We ran r2SCAN ΔSCF on r2SCAN+rVV10 geometries on a surface N atom (bonded to H and Si, and to C of the adsorbate; 0.4 Å below the adsorbate-free surface's top heavy atom) beside reacted butanal (inserted into a surface Si-N bond) on Si3N4 (amorphous, 4.3 NH2 + 4.3 NH per nm²) (surface coverage 0.86 nm⁻²) (remark: its lab check passed, but had no case like this; one small patch, and a learned potential made the glass; the surface is metastable, as it has a lower form; other products may be lower) and found that its N 1s binding energy (referenced to the vacuum level of the adsorbate-free surface, calibrated to one measured line) is 402.07 eV, its EB(N 1s) − EB(substrate N 1s) is 1.05 eV, its initial-state N 1s chemical shift referenced to the substrate signal is 0.48 eV and its final-state term of ΔEB(N 1s) relative to the substrate peak is 0.57 eV.

When an N atom (in a molecule with no bond to the surface; bonded to 2 C and Sn; accepting an H bond from O) of intact adsorbed Sn(NMe2)4 on amorphous SiO2 with 4.1 OH per nm² (coverage 0.69 per nm²) is calculated with r2SCAN ΔSCF on r2SCAN+rVV10 geometries (remark: its lab check passed, but had no case like this; one small patch, and a learned potential made the glass; the surface is metastable, as it has a lower form; at best metastable, as a reacted form is lower), the N 1s binding energy (referenced to the vacuum level of the adsorbate-free surface, calibrated to one measured line) is 404.73 eV.

When an N atom (bonded to 2 N, and to Al of the surface) of intact adsorbed benzotriazole on clean α-Al2O3(0001) (surface coverage 0.73 nm⁻²) is calculated with r2SCAN ΔSCF on r2SCAN+rVV10 geometries (remark: its lab check passed, but had no case like this), the N 1s binding energy (referenced to the vacuum level of the adsorbate-free surface, calibrated to one measured line) is 406.32 eV.

We ran RPBE ΔSCF on r2SCAN+rVV10 geometries on an N atom (in C11H24HfN3, which has no bond to the surface; bonded to H, 2 C and Hf) of reacted HfCp(NMe2)3 (turned into C11H24HfN3 (with H from the slab, with no bond to the surface)) on ruthenium (0001) bearing a complete H adlayer in the fcc positions (surface coverage 0.99 nm⁻²) (remark: its lab check passed, but had no case like this; other products may be lower; the hole is probably overscreened in this small cell; a charge-transfer final state, so the main line may lie higher) and found that its Fermi-referenced N 1s XPS binding energy calibrated to a single measured peak is 400.89 eV.

When an N atom (bonded to 2 H and C, and to Ti of the surface) of intact adsorbed aniline on pristine TiN (100) facet (surface coverage 0.86 nm⁻²) is calculated with r2SCAN ΔSCF on r2SCAN+rVV10 geometries (remark: its lab check passed, but had no case like this), the Fermi-referenced N 1s XPS binding energy calibrated to a single measured peak is 401.25 eV, the EB(N 1s) − EB(substrate N 1s) is 4.03 eV, the initial-state N 1s chemical shift referenced to the substrate signal is 2.37 eV and the final-state term of ΔEB(N 1s) relative to the substrate peak is 1.66 eV.